Calculations on extra C atom at an interstitial site near the amorphous Al₂O₃/amorphous InGaZn₄O₇ interface (1.8 Å into the amorphous InGaZn4O7 from interface 1, bonded to 3 O at charge +4, bonded to 1 O + 2 Zn at charge 0) with r2SCAN (remark: one site in one model; one charge is only metastable; not converged with the cell's size; its depth differs with its charge; the same calculation in HSE06 missed its lab check) yield an Et − Ev (+2/+1), a-InGaZn₄O₇ of 2.85 eV.
Calculations on extra Cu atom at an interstitial site near the amorphous HfO₂/amorphous InGaZn₄O₇ interface (1.7 Å into the amorphous InGaZn4O7 from interface 2, bonded to 4 O at charge +3, bonded to 3 O + 2 Zn at charge +1) with HISS (remark: one site in one model; includes a wider rearrangement of the stack; the defect moves or rebonds away from this site; its depth differs with its charge) yield an Et − Ev (+3/+2), a-InGaZn₄O₇ of 1.01 eV.